DFT results

Nb2CuAl in Pmmm, +1% biaxial strain in the (001) plane by PET-MAD-S 1.6 (machine-learned potential) -> lowest zone-center optical phonon frequency (negative if imaginary) 51.63 1/cm